Computed values

TiV2O6 in P-1, No. 2 / r²SCAN+U (remark: the magnetic order is undecided) / max. atomic moment 0.82 μ_B / saturation magnetization 0.22 T / ferromagnetic stabilization energy relative to the lowest competing magnetic order 0.0 meV per magnetic atom
RuIrO5 in Pmn21, No. 31 / r²SCAN+rVV10 / max. atomic moment 0.57 μ_B / saturation magnetization 0.00 T / absolute value of the spin polarization at EF 0.00 % / ferromagnetic stabilization energy relative to the lowest competing magnetic order -27 meV per magnetic atom
Ru3Au5 in P4/mmm, No. 123 / r2SCAN (remark: the magnetic order is undecided) / max. atomic moment 0.76 μ_B / saturation magnetization 0.14 T / absolute value of the spin polarization at EF 12 % / ferromagnetic stabilization energy relative to the lowest competing magnetic order 2 meV per magnetic atom
Co2IrBi in P-3, No. 147 / r²SCAN+rVV10 (remark: the magnetic order is undecided) / max. atomic moment 1.96 μ_B / saturation magnetization 0.66 T / absolute value of the spin polarization at EF 37 % / ferromagnetic stabilization energy relative to the lowest competing magnetic order 0.0 meV per magnetic atom